- LaZn3As3 in Pnma: the study of doping limits (r²SCAN, against HSE06's band edges) depth of the n-type pinning level below the bottom of the conduction band -0.29 eV, p-type dopability limit above the valence band edge -0.60 eV, minimum of the electron and hole doping limits -0.60 eV
- Ca3Cu2Sn2P4 in P-3m1: the study of doping limits (r²SCAN+rVV10, against HSE06's band edges) depth of the n-type pinning level below the bottom of the conduction band 0.01 eV, p-type dopability limit above the valence band edge -1.04 eV
- SbO(PO4) in C2/c: the study of doping limits (r²SCAN, against HSE06's band edges) depth of the n-type pinning level below the bottom of the conduction band -0.88 eV, p-type dopability limit above the valence band edge 1.15 eV
- Zn4SeS3 in R3m: the study of doping limits (r²SCAN+rVV10, against HSE06's band edges) depth of the n-type pinning level below the bottom of the conduction band 0.17 eV, p-type dopability limit above the valence band edge -0.59 eV
- YInO3 in Pnma: the study of doping limits (r²SCAN, against HSE06's band edges) depth of the n-type pinning level below the bottom of the conduction band 0.51 eV
- In(SH)S in Pmn2_1: the study of doping limits (r²SCAN+rVV10, against HSE06's band edges) depth of the n-type pinning level below the bottom of the conduction band 0.04 eV
- Ga7AlAs8 in F-43m: the study of doping limits (r²SCAN, against HSE06's band edges) depth of the n-type pinning level below the bottom of the conduction band -0.31 eV, p-type dopability limit above the valence band edge -0.66 eV, minimum of the electron and hole doping limits -0.66 eV
- Sr2ZnGe2O7 in P-421m: the study of doping limits (r²SCAN, against HSE06's band edges) depth of the n-type pinning level below the bottom of the conduction band 0.35 eV, p-type dopability limit above the valence band edge 1.76 eV
- CaBe2N2 in I4/mcm: the study of doping limits (r²SCAN+rVV10, against HSE06's band edges) depth of the n-type pinning level below the bottom of the conduction band -0.36 eV
- Ga3AlN4 in Cm: the study of doping limits (r²SCAN, against HSE06's band edges) depth of the n-type pinning level below the bottom of the conduction band -0.84 eV, p-type dopability limit above the valence band edge 0.30 eV, minimum of the electron and hole doping limits -0.84 eV
- Cu2InAlS4 in I-4: the study of doping limits (r²SCAN+rVV10, against HSE06's band edges) depth of the n-type pinning level below the bottom of the conduction band 0.508 eV, p-type dopability limit above the valence band edge -0.11 eV
- NaAlP2S6 in Fdd2: the study of doping limits (r²SCAN, against HSE06's band edges) depth of the n-type pinning level below the bottom of the conduction band 1.28 eV, p-type dopability limit above the valence band edge 0.78 eV
- AgIn2SbTe2 in I-4m2: the study of doping limits (r²SCAN+rVV10, against HSE06's band edges) depth of the n-type pinning level below the bottom of the conduction band -0.19 eV, p-type dopability limit above the valence band edge 0.16 eV
- Li8As2Se in Immm: the study of doping limits (r²SCAN+rVV10, against HSE06's band edges) depth of the n-type pinning level below the bottom of the conduction band 0.453 eV, p-type dopability limit above the valence band edge 0.00 eV
- Ag4HgGe2S7 in Cc: the study of doping limits (r²SCAN+rVV10, against HSE06's band edges) depth of the n-type pinning level below the bottom of the conduction band 0.533 eV, p-type dopability limit above the valence band edge 0.54 eV
- RbAlSiO4 in Pna21: the study of doping limits (r²SCAN, against HSE06's band edges) depth of the n-type pinning level below the bottom of the conduction band 0.00 eV, p-type dopability limit above the valence band edge 1.36 eV
- HgCdS2 in P3m1: the study of doping limits (r²SCAN+rVV10, against HSE06's band edges) depth of the n-type pinning level below the bottom of the conduction band -0.65 eV, p-type dopability limit above the valence band edge 0.11 eV, minimum of the electron and hole doping limits -0.65 eV
- stannite-type CuZn2GaSe4: the study of doping limits (r²SCAN, against HSE06's band edges) depth of the n-type pinning level below the bottom of the conduction band 0.537 eV, p-type dopability limit above the valence band edge 0.26 eV
- Sb4Se3S3 in P2_1/m: the study of doping limits (r²SCAN+rVV10, against HSE06's band edges) depth of the n-type pinning level below the bottom of the conduction band 0.311 eV, p-type dopability limit above the valence band edge 0.20 eV
- MgZn2S3 in Cmc2_1: the study of doping limits (r²SCAN, against HSE06's band edges) depth of the n-type pinning level below the bottom of the conduction band 0.29 eV, p-type dopability limit above the valence band edge -0.03 eV, higher of the two doping limits, each measured into the gap from its band edge 0.29 eV
- Al2SnO5 in Cmcm: the study of doping limits (r²SCAN, against HSE06's band edges) depth of the n-type pinning level below the bottom of the conduction band 1.67 eV, p-type dopability limit above the valence band edge 1.90 eV
- Tl2PbS2 in P-3m1: the study of doping limits (r²SCAN+rVV10, against HSE06's band edges) depth of the n-type pinning level below the bottom of the conduction band -0.242 eV, p-type dopability limit above the valence band edge -0.80 eV
- kesterite Ag2ZnSnTe4: the study of doping limits (r²SCAN, against HSE06's band edges) depth of the n-type pinning level below the bottom of the conduction band 0.15 eV, p-type dopability limit above the valence band edge -0.10 eV
- CuAlSeS in Cc: the study of doping limits (r²SCAN, against HSE06's band edges) depth of the n-type pinning level below the bottom of the conduction band 1.30 eV, p-type dopability limit above the valence band edge -0.19 eV